Cd4Hg4Te3SSe4 in R3m by PBEsol => volume 30.3 Å³/atom
trigonal MoSTe in P-3m1, No. 164 by PBE+D3(BJ) => energy of formation -0.57 eV/atom